{"formula": "WAs2 (110)", "sg": "Cmc21", "case": "12.6 Å thick layer", "xc": "vdW-DF2", "electron work function [eV]": 4.23}